CrZn3P4 [P21/c, #14] by r²SCAN+rVV10 -> enthalpy of formation -0.2 eV/atom
Ti4CoIr [P3m1, #156] by r2SCAN meta-GGA -> enthalpy of formation -0.5 eV/atom
W2NiCu [I4/mmm, #139] by r2SCAN meta-GGA -> enthalpy of formation 0.3 eV/atom
HfTi3Fe2Pd3Sn4 [P42mc, #105] by r2SCAN meta-GGA -> enthalpy of formation -0.5 eV/atom
wurtzite zinc oxide [P63mc, #186], non-spin-polarized by r2SCAN meta-GGA -> enthalpy of formation -1.6 eV/atom; vs experimental value: ZnO (zincite, P63mc): formation enthalpy -348.28 kJ/mol, or -1.8048 eV/atom (298 K)
FeRhIn6 [Pmn21] by GGA-PBEsol -> enthalpy of formation -0.2 eV/atom
Na6P4O10·4H2O [P-1, #2] by r²SCAN+rVV10 -> enthalpy of formation -1.8 eV/atom
Co2Pd3ZnAl3 [I4mm] by r2SCAN meta-GGA -> enthalpy of formation -0.6 eV/atom
AgZnAs [F-43m, #216] by r²SCAN+rVV10 -> enthalpy of formation 0.0 eV/atom
WRh3As5 [Pnma, #62] by r²SCAN+rVV10 -> enthalpy of formation -0.4 eV/atom
Th3AuAsSe [Imm2, #44] by r²SCAN+rVV10 -> enthalpy of formation -1.3 eV/atom
Zn3Sb2 (trizinc diantimonide) [C2/c, #15], non-spin-polarized by r²SCAN+rVV10 -> enthalpy of formation 0.0 eV/atom; vs experimental value: Zn3Sb2 (phase not stated): formation enthalpy -30.5 kJ/mol, or -0.0632 eV/atom (298 K)